rev-vdW-DF2 gives orthorhombic HfTaAl (Ima2) (remark: doubtful: it includes the strain energy of another functional's geometry) an E_form of -0.21 eV/atom.

r2SCAN+rVV10 predicts that tetragonal ordered Sr0.5Ca0.5WO4 (I-4) has an E_form of -2.91 eV/atom.

GGA-PBEsol gives rhombohedral Ti3VC2N2 (R-3m) an E_form of -1.25 eV/atom.

GGA-PBEsol predicts that PbGe2SSeTe (I4mm) has an E_form of -0.27 eV/atom.

HSE predicts that tetragonal AgCuZn2 (P4/mmm) (remark: doubtful: it includes the strain energy of another functional's geometry) has an E_form of -0.08 eV/atom.

PET-OMat-S (machine-learned potential) gives Al4BAs3Bi2 (R3m) an E_form of 0.09 eV/atom.

MACE-MPA-0 (machine-learned potential) gives hexagonal Ta2NbSn3Se6 (P-62m) an E_form of -0.64 eV/atom.

AM05 gives cubic Nb6IrAl (Pm-3) an E_form of -0.32 eV/atom.

r2SCAN+rVV10 predicts that rhombohedral SnAs2Te4 (R-3m) has an E_form of -0.06 eV/atom.

r²SCAN gives orthorhombic La4RuZn (Cmmm) an E_form of -0.11 eV/atom.

PET-OMat-S (machine-learned potential) gives orthorhombic AgNiIn2Bi2 (F222) an E_form of 0.06 eV/atom.

GGA-PBEsol predicts that monoclinic TiCr5 (C2/m) has an E_form of 0.00 eV/atom.